Computed values

According to PBEsol on HSE06 geometries, the Si self-interstitial (Si_i) in elemental silicon (charge -1, spin 1/2, about C2v symmetry, nucleus: Si with 4 Si at 2.35 to 2.37 Å, 2.95 Å from the atom with the most spin, mean of 4 alike) (remark: probably depends on the cell's size; sensitive to the k-mesh; the isotropic part lacks core polarization) has an isotropic ²⁹Si hyperfine coupling a of -78.8 MHz and an axial ²⁹Si hyperfine coupling b (A∥ = a + 2b) of -1.69 MHz.

At the r2SCAN+rVV10 level, a C atom (bonded to 2 H, C and S; one of 2 alike) of gaseous diethyl sulfide (Et2S) (isolated molecule) shows a bond length C-H of 1.09 Å, a bond length C-C of 1.52 Å and a bond length C-S of 1.81 Å.

According to PBE0-D3(BJ)//ωB97X-D3(BJ), the gas-phase dissociation Ga(allyl)Me → GaMe + allyl (remark: not checked against measurements) has a bond dissociation energy at 0 K of 0.82 eV.

According to ωB97M-V//ωB97X-D3(BJ), the gas-phase dissociation Zr(O)H2⁺ (rearranged) → Zr(O)H + H⁺ (remark: not checked against measurements) has a dissociation energy at 0 K of 9.14 eV.

According to optB88-vdW//rev-vdW-DF2, the SiH3SiHSiH3* fragmentation step giving SiH3SiH* + SiH3* on a CoSi(100) slab with an Co/Si mixed termination (remark: the same calculation in rev-vdW-DF2 missed its lab check) has an activation barrier from the adsorbed reactant of 0.96 eV.

At the HSE06 + one-dimensional multiphonon theory level, substitutional Pt on the Hf site (Pt_Hf) in hafnium zirconate in No. 7 (overall spin moment 0 μB when the defect charge is 0, 1 μB when it is -1) (remark: the host also self-traps holes; other routes probably dominate; depends on where the coupling is taken; such values missed their lab check badly, and real capture can be far faster) shows a direct multiphonon capture cross-section at 300 K (hole capture at charge -1) of 1.9e-18 cm², a direct multiphonon capture cross-section at 150 K (hole capture at charge -1) of 7.2e-19 cm², a direct multiphonon capture cross-section at 450 K (hole capture at charge -1) of 7e-18 cm², a direct multiphonon capture coefficient at 300 K (hole capture at charge -1) of 1.4e-11 cm³/s and an activation energy of the capture cross-section near 300 K (hole capture at charge -1) of 0.07 eV.

According to PBEsol, Ti-doped polar orthorhombic HfO2 (Pca2₁) with Ti on 12.5% of cation sites ((001) epitaxial film, -2% biaxial strain, alloy modeled by one Hf28Ti4O64 SQS) (remark: not checked against measurements) has a lattice constant a of 5.104 Å, a lattice constant b of 4.878 Å and a lattice constant c of 5.079 Å.

At the HSE06-D3(BJ)//r2SCAN+rVV10 level, the reaction GeCl4 → GeCl3* + Cl* on Si0.5Ge0.5(100)-p(2×2) (bare surface, buckled dimers) (1.22 nm² surface unit cell) (remark: r2SCAN+rVV10 missed its lab check on barriers; a lower path may exist; one random arrangement of the alloy) shows an activation barrier (from the adsorbed state) of 0.23 eV and a transition-state energy (relative to the separated reactants) of -0.45 eV.